{"formula": "4H-silicon carbide", "sg": "P63mc, #186", "case": "Ti-Cl pair (Ti_{Si}–Cl_{C}), 4H polytype, charge 0, spin 1/2, on the quasi-cubic site of C and the quasi-cubic site of Si, about Cs symmetry, nucleus: Cl with 2 Si at 2.22 to 2.24 Å and 1 Ti at 2.41 Å, part of the defect, 2.41 Å from the atom with the most spin", "xc": "HSE06 hybrid DFT", "remark": "the ground state is unsure; the isotropic part lacks core polarization; in a test radical the isotropic part was over 25% off the all-electron value", "smallest-magnitude principal component of A(³⁵Cl) [MHz]": -4.65, "³⁵Cl HFC tensor principal component (intermediate in magnitude) [MHz]": -4.79, "³⁵Cl principal hyperfine coupling constant of largest magnitude [MHz]": -6.81}